1. distorted cubic TaN(100) without adsorbates, surface Ta atom (bonded to H and 4 N, and to Si of the adsorbate; 0.6 Å below the adsorbate-free surface's top heavy atom) beside reacted SiH3(NiPr2) (split into C6H16NSi (on N and Ta) and H (on Ta)), coverage 0.65 per nm²: r2SCAN ΔSCF on r2SCAN+rVV10 geometries (remark: its lab check passed, but had no case like this; the thin slab distorts; the surface is metastable, as it has a lower form; the slab is probably too thin, so it may be 0.4 eV off; its calibration, in a metal, may not carry over; other products may be lower) core-level Ta 4f7/2 binding energy (from the Fermi level, calibrated to one measured line) 23.25 eV
2. amorphous SiO$_{2}$ surface at a coverage of 4.1 OH per nm², Ta atom (bonded to 5 Cl, and to O of the surface) of intact adsorbed TaCl5, coverage 0.69 per nm²: HSE06 ΔSCF on r2SCAN+rVV10 geometries (remark: its lab check passed, but had no case like this; one small patch, and a learned potential made the glass; the surface is metastable, as it has a lower form; its calibration, in a metal, may not carry over; less sure for a transition metal in a compound) core-level Ta 4f7/2 binding energy (from the vacuum level of the adsorbate-free surface, calibrated to one measured line) 32.91 eV
3. clean Ta(110), surface Ta atom (bonded to H and 10 Ta, and to O of the adsorbate; level with the adsorbate-free surface's top heavy atom) beside reacted MeOH (split into CH3O (on Ta) and H (on Ta)), coverage 0.81 per nm²: r2SCAN ΔSCF on r2SCAN+rVV10 geometries (remark: other products may be lower) core-level Ta 4f7/2 binding energy (from the Fermi level, calibrated to one measured line) 22.23 eV, core-level Ta 4f7/2 binding-energy shift (relative to the substrate's own line) 0.67 eV, initial-state part of the Ta 4f7/2 shift (relative to the substrate's own line) 0.74 eV, final-state (screening) part of the Ta 4f7/2 shift (relative to the substrate's own line) -0.07 eV